MgO (Fm-3m), Sr on Mg's site / r²SCAN / Q_Bader(Sr), q = 0: 1.44 e
IGZO (ZnInGaO₄) (R3m), Sr_Ga defect / r²SCAN / Q_Bader(Sr), q = -1: 1.54 e
monoclinic zirconium(IV) oxide (P2₁/c), Sr_Zr defect / r²SCAN (remark: this charge state isn't settled) / Q_Bader(Sr), q = +2: 1.63 e / Q_Bader(Sr), q = +1: 1.57 e